Calculated properties

With r2SCAN, we obtain for Cs2ZrBr5I (I4mm) (+1.6% biaxial strain in the (100) plane, other dimensions held) a lowest optical phonon at the zone centre (negative if imaginary) of 18.28 cm⁻¹, a mean electronic relative permittivity of 3.215 and a long-wavelength refractive index (mean over directions) of 1.793.

Calculations on AlFeGe (#129) (shear strain of +2.25% between the [110] and [001] directions) with r2SCAN yield a lowest optical phonon at the zone centre (negative if imaginary) of 154.7 cm⁻¹.

With PBEsol, we obtain for AgMgCl₃ (#148) a lowest optical phonon at the zone centre (negative if imaginary) of 30.76 cm⁻¹, a mean electronic relative permittivity of 3.634, a long-wavelength refractive index (mean over directions) of 1.906 and a birefringence (extraordinary less ordinary index) of -0.021.

Calculations on HgZn2CdSSe3 (Cm) (-0.75% biaxial strain in the (001) plane) with PBEsol yield a lowest optical phonon at the zone centre (negative if imaginary) of 24.93 cm⁻¹.

With HSE06+D3(BJ), we obtain for 3R-tantalum disulfide (ε_[0001] = -1%, uniaxial) a lowest optical phonon at the zone centre (negative if imaginary) of 249.7 cm⁻¹.

With PBEsol, we obtain for Zn₃Cd₃S₂Te₄ (#8) (under biaxial strain of +0.5% in the (001) plane) a lowest optical phonon at the zone centre (negative if imaginary) of 21.92 cm⁻¹.

Calculations on Mo₂V (#139) with r2SCAN yield a lowest optical phonon at the zone centre (negative if imaginary) of 204.1 cm⁻¹.

With r2SCAN, we obtain for PtNi₃N (#221) (remark: doubtful) a lowest optical phonon at the zone centre (negative if imaginary) of 128.9 cm⁻¹.

Calculations on Ca₂LiPO (#123) with MACE-MPA-0 (machine-learned potential) yield a lowest optical phonon at the zone centre (negative if imaginary) of 86.77 cm⁻¹.

With AM05, we obtain for InLa₂MgN (#123) a lowest optical phonon at the zone centre (negative if imaginary) of 61.05 cm⁻¹.

Calculations on VTlK₂Se₄ (#121) (ε_[001] = -1%, uniaxial) with PET-OMat-S+D3(BJ) (machine-learned potential) yield a lowest optical phonon at the zone centre (negative if imaginary) of 40.18 cm⁻¹.

With HSE06, we obtain for AlCoVLi (#216) (under biaxial strain of -1.2% in the (001) plane) a lowest optical phonon at the zone centre (negative if imaginary) of 227.8 cm⁻¹.